alpha-GeTe, Be_Ge defect, 1 in every 16 substituted by rev-vdW-DF2 (remark: doubtful: it includes the strain energy of another functional's geometry) → substitution energy E_sub 0.34 eV